Simulation summary

rhombohedral ordered Cd₀.₂Zn₀.₈S (No. 160) (ε_biax = +2.4% in the (0001) plane) was studied in PBEsol, where its elastic strain energy equals 9.089 meV per atom and its ⟨σ∥⟩ (tension positive) equals 3.095 GPa.
CuAu-I ordered In₀.₅Ga₀.₅As (No. 115) was studied in LDA, where its lowest optical-branch frequency at the BZ center (negative for an imaginary mode) equals 59.26 cm^-1.
Within PBE, ScNbCS (R3m) is found to have a calculated band gap of 0.00 eV.
Within mBJ, tetragonal HfSnGe₂O₈ (No. 82) (uniaxial [001] strain of +0.8%) is found to have a calculated minimum direct band gap of 4.004 eV.
orthorhombic Pb₂SnSe₃ (No. 47) (external pressure of 1.5 GPa) was studied in RPBE, where its electronic density of states near the Fermi level (within about 0.4 eV) equals 0.381 states/eV per atom.
Within PBEsol, orthorhombic CsSbI₄ (No. 65) (remark: doubtful) is found to have a directional harmonic mean hole mass ⟨1/mh*⟩⁻¹ of 1.166 mₑ.
Within PBE, MnHg2S3 (I-4m2) (remark: doubtful: it includes the strain energy of another functional's geometry) is found to have a formation energy from the elements of -0.35 eV/atom.
CuBr (Pa-3) was studied in PBE, where its lowest optical-branch frequency at the BZ center (negative for an imaginary mode) equals 42.08 cm^-1.
Within SevenNet-0 (machine-learned potential), tetragonal RbInCuN₂ (No. 115) is found to have a lowest optical-branch frequency at the BZ center (negative for an imaginary mode) of -111.0 cm^-1.
rock-salt neodymium monoxide was studied in PBE, where its V/N equals 16.0 Å3/atom.
Within MACE-MPA-0 (machine-learned potential), hexagonal V₂Si (No. 194) is found to have a V/N of 13.0 Å3/atom.
Within rev-vdW-DF2, B11 ZrAg (No. 129) (remark: doubtful: it includes the strain energy of another functional's geometry) is found to have a formation energy from the elements of -0.13 eV/atom.
RhCu (P-6m2) (+2% biaxial strain in the (0001) plane) was studied in SCAN, where its V/N equals 13.0 Å3/atom.
Within LDA, SiTa (I-4m2) is found to have an electronic density of states near the Fermi level (within about 0.2 eV) of 0.520 states/eV per atom and an average Fermi velocity of 6.117 10⁵ m/s.
L10 CoPt (No. 123) (external pressure of 6 GPa) was studied in PBEsol, where its relative change in volume ΔV/V0 equals -2.203 %.
MoPt2-type VNi₂ (ε_biax = -0.5% in the (100) plane) was studied in MS2 (remark: doubtful: the average over energy may be far from the value at the Fermi level itself, and can even change the other way), where its electronic density of states near the Fermi level (within about 0.2 eV) equals 0.848 states/eV per atom.
Within PET-OMAD-S (machine-learned potential), hexagonal ordered K₀.₅Li₀.₅Te (No. 194) (external pressure of 0.5 GPa) is found to have a lowest optical-branch frequency at the BZ center (negative for an imaginary mode) of -31.65 cm^-1.
Within PBE, tetragonal DyFe₈Co₄ (No. 139) (remark: 4f levels left out) is found to have a calculated band gap on the k-point mesh, which may exceed the true gap (0 if below 0.1 eV) of 0.00 eV.
Within PBE0@PBE, a two-dimensional (2D) nanosheet of WSTe (+1% in-plane biaxial strain) is found to have a calculated band gap of 2.16 eV.
Within r2SCAN, hexagonal Y₅Pb₃ (No. 193) (+3% biaxial strain parallel to (101̄0), zero out-of-plane strain) is found to have a mean distance to the closest neighbouring atom of 3.173 angstrom, a minimum first-shell coordination distance d_min of Y of 3.116 angstrom and a maximum distance from Y to its first-shell neighbors of 4.076 angstrom.
Within PBE, rhombohedral Li₂TaNbO₆ (No. 148) (ε_biax = +1.6% in the (0001) plane) is found to have a directional harmonic mean hole mass ⟨1/mh*⟩⁻¹ of 1.789 mₑ.
Within PBEsol, trigonal CdZn₂SSe₂ (No. 156) (external pressure of 1 GPa) (remark: without LO-TO splitting) is found to have an ω_max(Γ) of 317 cm^-1.
Y5Si3Ge (P63/mcm) was studied in PET-MAD-S 1.6 (machine-learned potential) (remark: without LO-TO splitting), where its ω_max(Γ) equals 259 cm^-1.
Within vdW-DF-cx, WO3 (Pm-3m) (-3% uniaxial strain along [001]) (remark: doubtful) is found to have a conduction-band effective mass of 0.22 mₑ. Experiment gives unstrained WO3 (P21/c) an electron mass of 0.9 m_e (298 K, approximate value).
rhombohedral CdNiTe₂ (No. 166) was studied in vdW-DF, where its formation energy from the elements equals -0.07 eV/atom.
Within SCAN, orthorhombic KTiOSe (No. 25) is found to have a largest local spin magnetic moment μ_spin of 0.888 μB.
Within PBE, orthorhombic lead fluoride (remark: doubtful) is found to have a directional harmonic mean hole mass ⟨1/mh*⟩⁻¹ of 1.884 mₑ.
orthorhombic Eu₃Rh₂Si₂ (No. 57) was studied in PBE+U, where its formation energy from the elements equals -0.64 eV/atom.
monoclinic RuNi₃Si₈ (No. 12) was studied in PET-OMat-S (machine-learned potential), where its bulk modulus B equals 158 GPa.
Within HSE06, 4H-SiC (P63mc) is found to have a calculated band gap of 3.14 eV. In experiments on it, the band gap is 3.26 eV (4H, indirect).
Within PBEsol, rhombohedral ordered Ga₀.₅Al₀.₅ (No. 166) (remark: doubtful: the k-mesh, or the interpolation on it, may be too coarse) is found to have a lowest optical-branch frequency at the BZ center (negative for an imaginary mode) of 91.73 cm^-1.
Within MACE-MPA-0 (machine-learned potential), SnCdO2 (Cm) (Cm order with 33% unlike pairs) is found to have a V/N of 19.3 Å3/atom.